Computed values

Crystal  Symmetry  Functional  Result  experiment
Cu3Au3Ge  R-3m  DFT (r2SCAN)  density 13.37 g/cm³; energy above competing phases 107 meV/atom; cohesive energy 3.63 eV/atom; states at Fermi level 0.36 per eV per atom  -
Ta3MoSe2  P4mm  r2SCAN+rVV10  density 11.86 g/cm³; energy above competing phases 68 meV/atom; cohesive energy 6.57 eV/atom; states at Fermi level 0.87 per eV per atom  -
KMnO4  I41/a  DFT-PBE  density 2.54 g/cm³; energy above competing phases -94 meV/atom; cohesive energy 4.43 eV/atom  KMnO4 (Pnma): density 2.7 g/cm³ (293 to 298 K), cohesive energy 2203.8 kJ/mol (enthalpy of atomisation at 298 K)
Ca5TeSe4  I4/mmm  vdW-DF-cx  density 4.00 g/cm³; energy above competing phases 23 meV/atom  -
La3SiO  Pm-3m  DFT (r2SCAN)  density 6.29 g/cm³; energy above competing phases 102 meV/atom; cohesive energy 5.35 eV/atom; states at Fermi level 0.79 per eV per atom  -
RbAl(SeO4)2  P-3m1  DFT (r2SCAN)  density 3.46 g/cm³; energy above competing phases 62 meV/atom; cohesive energy 4.12 eV/atom  -
Cs3NbO2(O2)2  P2  DFT (r2SCAN)  density 4.38 g/cm³; cohesive energy 4.41 eV/atom  -
Os3Te8  R-3  DFT (r2SCAN)  density 9.60 g/cm³; energy above competing phases 89 meV/atom; cohesive energy 3.90 eV/atom; states at Fermi level 0.53 per eV per atom  -
Rb2KAuSe2  R3m  r2SCAN+rVV10  density 4.39 g/cm³; cohesive energy 3.04 eV/atom  -
KRh(PO4)2  C2/m  DFT (r2SCAN)  density 3.37 g/cm³; energy above competing phases 55 meV/atom; cohesive energy 4.84 eV/atom  -
TlFeO2  R3  r2SCAN+U  density 6.65 g/cm³  -
PaU2Se6  P-62m  hybrid DFT (HSE06)  density 9.20 g/cm³  -